Computed values

hydroxylated α-cristobalite SiO2(101) (single silanols, 4.9 OH/nm²), band of the rock of CH3 bonded to In (the lower in wavenumber of 2 such; 2 modes per cell) at the reacting site after the step Hf-O-H* + InMe3 → Hf-O-InMe2* + CH4 (earlier: HfCl4 binds at O-H and loses Cl as HCl, then H2O replaces the grafted group's Cl with OH, releasing HCl (three times)), 1.6 nm² cell; DFT (PBEsol) (remark: not checked against measurements; noisy force constants; the product may have lower forms; less sure, as it couples to atoms that were held); integrated IR absorption intensity per cell, polarised along the surface normal 7.1 km/mol